| crystal | symmetry | case | theory | result |
|---|---|---|---|---|
| TiTa$_{2}$W$_{2}$Cr | C2/m, monoclinic | +3.6% uniaxial strain parallel to [100] | r2SCAN+rVV10 | DOS within ~0.2 eV of E$_{F}$ 0.404 states/eV per atom |
| YRe$_{2}$SiC | Cmcm, orthorhombic | - | DFT (PBE) | DOS within ~0.2 eV of E$_{F}$ 0.426 states/eV per atom |
| GeTiCSn | R3m, rhombohedral | - | DFT-LDA | DOS within ~0.2 eV of E$_{F}$ 0.593 states/eV per atom; mean magnitude of the group velocity on the Fermi surface 4.722 10⁵ m/s |
| δ-niobium nitride | - | - | PBEsol+SOC | DOS within ~0.2 eV of E$_{F}$ 0.496 states/eV per atom |